At the DFT-PBE level, AgAu₂Co (Pmm2) shows a maximum first-shell bond length around silver of 2.944 angstrom. According to DFT-PBEsol, CdAg₃ (Pnnm) (biaxially strained by -0.5% in the (100) plane) has a maximum first-shell bond length around silver of 2.928 angstrom and an ε_⊥ (normal to the (100) plane) of 0.521 %. According to DFT-r2SCAN, dyscrasite (Ag₃Sb) (Pmm2) (biaxially strained by -2% in the (100) plane) has a maximum first-shell bond length around silver of 3.298 angstrom and an ε_⊥ (normal to the (100) plane) of 3.412 %. At the DFT-PBEsol level, AgMo (Cmmm) (biaxially strained by -1.6% in the (001) plane) shows a maximum first-shell bond length around silver of 2.937 angstrom and an ε_⊥ (normal to the (001) plane) of 1.609 %.